compound	space group	system	functional	remark	result
In₂O₅Ra₂	#46	F atom occupying an O lattice site, direct coordinates 0.01 0.75 0.25, Wyckoff symbol 8c	HSE06	-	transition level above valence band (+1/0) 1.87 eV; transition level below conduction band (+1/0) 0.01 eV
barium orthogermanate	#14	Sb atom occupying a Ge lattice site	DD-RSH-CAM	-	transition level above valence band (+1/-1) 4.92 eV; transition level below conduction band (+1/-1) 2.64 eV; transition level above valence band (-1/-2) 6.51 eV; transition level below conduction band (-1/-2) 1.05 eV; transition level above valence band (-2/-3) 6.58 eV; transition level below conduction band (-2/-3) 0.98 eV
monoclinic hafnium oxide	#14	Al atom occupying a Hf lattice site complexed with a missing O atom	HSE06	at or just beyond a band edge in HSE06	transition level above valence band (-2/-3) 5.79 eV; transition level below conduction band (-2/-3) -0.10 eV
BCa₃O₃Sb	#194	Te atom occupying a Sb lattice site	HSE06	-	transition level above valence band (+1/0) 2.77 eV; transition level below conduction band (+1/0) 0.12 eV
skutterudite Co₂Ge₃S₃	-	F atom occupying a S lattice site, Wyckoff position 18f (0.02, 0.84, 0.83)	r2SCAN with HSE06 band edges	further charges may be stable	transition level above valence band (+1/0) 0.90 eV; transition level below conduction band (+1/0) 0.29 eV; transition level above valence band (0/-1) 1.03 eV; transition level below conduction band (0/-1) 0.16 eV
InGa2Sb3	Cc	In vacancy	r2SCAN+rVV10 with HSE06 band edges	-	transition level above valence band (0/-1) 0.19 eV; transition level below conduction band (0/-1) 0.46 eV; transition level above valence band (-1/-3) 0.31 eV; transition level below conduction band (-1/-3) 0.34 eV
BiO₄Y	#13	H interstitial defect	DD-RSH-CAM	-	transition level above valence band (+1/0) 3.03 eV; transition level below conduction band (+1/0) 0.01 eV
Ba₃N₈O₆P₆	#147	F atom occupying an O lattice site	HSE06	further charges may be stable	transition level above valence band (+1/-1) 2.89 eV; transition level below conduction band (+1/-1) 3.13 eV
AgBaFTe	#129	vanadium atom occupying an Ag lattice site	HSE06	-	transition level above valence band (+2/+1) 0.07 eV; transition level below conduction band (+2/+1) 2.45 eV; transition level above valence band (+1/0) 1.39 eV; transition level below conduction band (+1/0) 1.13 eV; transition level above valence band (0/-1) 2.34 eV; transition level below conduction band (0/-1) 0.18 eV
ScTaO4	Pnc2	Zr on Sc's site	HSE06	further charges may be stable	transition level above valence band (+1/0) 4.93 eV; transition level below conduction band (+1/0) 0.31 eV
chalcopyrite zinc germanium phosphide	-	missing Ge atom	r2SCAN with HSE06 band edges	further charges may be stable	transition level above valence band (-3/-4) 1.81 eV; transition level below conduction band (-3/-4) 0.08 eV
tetragonal yttrium oxyfluoride	-	native Y interstitial	r2SCAN with HSE06 band edges	-	transition level above valence band (0/-1) 5.68 eV; transition level below conduction band (0/-1) 0.96 eV